Ca4P2BrI (R-3m) | DFT-HSE06 | calculated bandgap 2.41 eV
Co3AuIn5Sn3 (Cm) | DFT-HSE06 | calculated bandgap 0.00 eV
CuIn6Sb2 (P-62m) | revTPSS | calculated bandgap 0.00 eV
Nb2Ta4Mo3 (P-3m1), same cell size and shape as Nb2W4Mo3 | AM05 | calculated bandgap 0.00 eV
La2Ir3CuGa4 (P-4m2), (110)-plane biaxial strain: -2% | r²SCAN+SOC | calculated bandgap 0.00 eV
Cd2GeSe4 (I-42m) | DFT-HSE06 | calculated bandgap 2.31 eV
Hg2Zn5Se7 (I-4m2) | DFT-HSE06 | calculated bandgap 1.13 eV
anatase-type zirconia | TM | calculated bandgap 4.01 eV [experiment: ZrO2 (phase not stated): band gap 5.8 eV (indirect)]
titanium disulfide (R-3m) | DFT (LDA) | calculated bandgap 0.00 eV [experiment: TiS2 (C6, P-3m1): optical gap 0.7 eV (298 K, Ti1+xS2, x near 0)]
TaGaF3 (Pm-3m) | DFT-HSE06 (remark: doubtful: a missing or small moment may come from starting with too little spin, or none) | calculated bandgap 0.00 eV
Rb3FeH6 (Fm-3m) | DFT-HSE06 (remark: doubtful: the run may have ended in a false, metastable or unconverged electronic or spin state) | calculated bandgap 0.00 eV
Cd5Zn2S6Se (R3m), -3% uniaxial strain along [0001] | DFT-HSE06 | calculated bandgap 2.21 eV